Simulation summary

According to r²SCAN, the (110) surface plane of wurtzite-stannite Cu2GeMnSe4 (terminated by MnSe over CuSe) has a change in distance of the outermost Mn atoms from the slab midplane on relaxation of -1.05 Å and a change in distance of the outermost Se atoms from the slab midplane on relaxation of 0.05 Å.